Simulation summary

| Compound | experiment | Method | Elastic stiffness constant C33 [GPa] | Elastic stiffness constant C44 [GPa] | Elastic stiffness constant C66 [GPa] |
|---|---|---|---|---|---|
| cubic boron monoarsenide | C44 = 149 GPa (cubic, single crystal, 298 K) | revTPSS | 278 | 149 | 149 |